DFT results

1. Pu4SO3F4 [I-42m, tetragonal]: r2SCAN meta-GGA (remark: doubtful: it includes the strain energy of another functional's geometry) mixing energy relative to PuOF and PuSF in the P4/nmm structure 92.97 meV/atom